Computed values

| crystal | symmetry | case | theory | remark | Fermi-contact hyperfine coupling a for silicon-29 [MHz] | ²⁹Si anisotropic hyperfine parameter b (with A∥ = a + 2b) [MHz] |
|---|---|---|---|---|---|---|
| beta-CSi | - | Zn dopant on a Si site (Zn_Si), 3C polytype, charge 0, spin 1, about C3v symmetry, nucleus: Si with 4 C at 1.84 to 1.90 Å, 3.74 Å from the atom with the most spin, mean of 3 alike | r²SCAN on HSE06 geometries | the isotropic part lacks core polarization | -1.35 | -0.70 |
| diamond cubic Si | - | Pt–Se complex (Pt_Si–Se_Si), charge 0, spin 1, about C3v symmetry, nucleus: Si with 1 Pt at 2.32 Å and 3 Si at 2.34 to 2.36 Å, 2.32 Å from the atom with the most spin, mean of 3 alike | DD-PBE0 on HSE06 geometries | the ground state is unsure; sensitive to the k-mesh; rough, as it's sensitive to the k-mesh; the isotropic part lacks core polarization | -49.3 | -9.32 |
| alpha-quartz O2Si | - | N–Li complex (N_O–Li_i), charge +1, spin 1/2, about C1 symmetry, nucleus: Si with 3 O at 1.60 to 1.61 Å and 1 N at 1.73 Å, 1.73 Å from the atom with the most spin | HSE06 | the isotropic part lacks core polarization | 34.6 | -0.58 |
| Si2N2O | Cmc21 | F on O's site next to N on O's site, charge +1, spin 1/2, about Cs symmetry, nucleus: Si with 1 O at 1.62 Å and 3 N at 1.71 to 1.74 Å, 4.18 Å from the atom with the most spin, mean of 2 alike | DD-PBE0 on HSE06 geometries | the isotropic part lacks core polarization | -3.27 | -0.52 |